Calculated properties

* baddeleyite-type hafnia, Al substitutional on Hf (AlHf), net spin 1 μB at charge 0 and 0 μB at charge -1: HSE06 (remark: the same atoms are lower as another defect; such energies were too low in their lab check) vertical luminescence energy for conduction-band electron capture, initial defect charge 0 3.44 eV
* Al(CH3CH(CH2)CH3)2(iPr-amd) adsorbed on Al-terminated θ-CuAl2(001), iPr-amd: N,N'-diisopropylacetamidinate: detailed balance with unit sticking on r2SCAN+rVV10//rev-vdW-DF2 (remark: the same calculation in rev-vdW-DF2 missed its lab check on binding energies) base-10 logarithm of the desorption rate constant in s⁻¹ at 200 °C 7.8, base-10 logarithm of the desorption rate constant in s⁻¹ at 300 °C 9.7, base-10 logarithm of the desorption rate constant in s⁻¹ at 400 °C 11.0
* 2H-molybdenum ditelluride, Ti substitutional on Mo (TiMo): G0W0 from r2SCAN + r2SCAN+rVV10 relaxation energies (remark: less sure for a partly filled d or f shell; not converged with the cell's size; not checked against measurements) trap level Et − Ev (−2/−1) 0.65 eV
* amorphous In-Ga-Zn oxide (In:Ga:Zn = 4:1:1), interstitial H (charge 0; as H on metal; nearest metals Zn at 2.0 Å, In at 2.2 Å, Zn at 2.6 Å, In at 2.8 Å and In at 3.1 Å): LAK on r2SCAN geometries (remark: not checked against measurements; a learned potential made the glass; the structure isn't a minimum in HSE06; this form is never the stable one in HSE06) rms width of the whole ESR spectrum from In, Ga and H hyperfine coupling 35.4 mT, square root of the second central moment of the full EPR spectrum due to In, Ga and H hyperfine interactions without the nucleus contributing most 20.5 mT, fractional spin participation ratio in a supercell of approximately 170 atoms 0.030
* gaseous WO2F2⁻, doublet, anion of: difluorodioxotungsten: ωB97X-D3(BJ) zero-point vibrational energy 0.258 eV, harmonic frequency of the softest vibrational mode 95 cm⁻¹, highest normal-mode frequency (harmonic) 1007 cm⁻¹
* gaseous Sn(hmds)2, hmds: bis(trimethylsilyl)amido: ωB97M-V//PBE0-D3(BJ) ground-state spin multiplicity, M = 2S + 1 1
* the sublimation 2 InBr3(s) → In2Br6(g), layered structure, space group C2/m, 2 formula units per primitive cell: rev-vdW-DF2 (remark: this method missed its lab check on differences between like compounds; the volume may be wrong, to judge by measurements) zero-point energy change on sublimation -2.7 kJ mol⁻¹
* bare (111) face of Pt, one impact of a neutral 6.8 eV Xe atom, incident at 30° from the normal, on a line that passes 1.38 Å from Pt at the top and 1.69 Å from Pt at the top, slab at 0 K: r2SCAN molecular dynamics (remark: one trajectory, not a mean) maximum Xe penetration depth (measured from the highest target atom, negative above it) -1.62 Å, closest-approach distance r_min of the projectile to any platinum atom 2.22 Å, maximum E_recoil over all Pt atoms of the slab 1.35 eV
* thermal ALD of Mo3Si on Si-terminated Mo3Si(110) using MoOCl4 and then Si2H6, doses: 10 Pa for 2 s then 100 Pa for 10 s, with 5 s purges: a mean-field microkinetic model on RPBE//rev-vdW-DF2 (worse than guessing on published processes) (remark: this model missed its lab check; some by-products' volatility is assumed; saturation is unsure, as dense layers rebuild the surface; no growth of Mo3Si, with solid SiO2 favoured; that may be false, as this functional puts deposition too far uphill; the amount may depend on the film's assumed reach) net Mo GPC at 100 °C -0.0083 atoms/nm², net Si GPC at 100 °C 0.00 atoms/nm²
* low quartz (silicon dioxide), Os substitutional on Si (OsSi), charge +1, spin 1/2, about C2 symmetry, nucleus: Si with 4 O at 1.59 to 1.67 Å, 3.15 Å from the atom with the most spin, mean of 2 alike: r2SCAN on HSE06 geometries (remark: the isotropic part lacks core polarization) isotropic HFCC of ²⁹Si -14.2 MHz, anisotropic HF interaction constant b for ²⁹Si (defined by A∥ = a + 2b) -1.61 MHz
* amorphous HfO2 between TaN(001) electrodes, Hf atom (bonded to 6 O at 2.00 to 2.17 Å; 4.8 Å into the amorphous HfO2 from the electrode's outer plane) in a stack: r2SCAN (remark: one small model of the interface) Hf Bader charge (ground state) 2.64 e
* Al7N8Sc (Cm, no. 8), Ge substitutional on Al (GeAl), an ordered alloy, on the 2a site with 4 N neighbours at a mean 1.91 Å: G0W0 from r2SCAN + r2SCAN relaxation energies (remark: a charge may not be stable; the host's gap may be too narrow; not converged with the cell's size; not checked against measurements) trap level Et − Ev (−2/−1) 5.82 eV